When CuPd3Ba3 (C2/m) is calculated with r²SCAN, the nearest neighbours (Pd–Cu) is 2.54 Å, the nearest neighbours (Pd–Pd) is 2.86 Å and the nearest neighbours (Ba–Pd) is 3.04 Å.
We ran r²SCAN on Mg2Ni2H5 (P4/mmm) and found that its plasma frequency is 4.80 eV, its rms Fermi velocity is 7.27 ×10⁵ m/s, its resistivity times mean free path is 17.2 ×10⁻¹⁶ Ω m², its lowest plasma frequency is 3.18 eV, its highest plasma frequency is 5.43 eV and its resistivity times mean free path along best axis is 13.9 ×10⁻¹⁶ Ω m².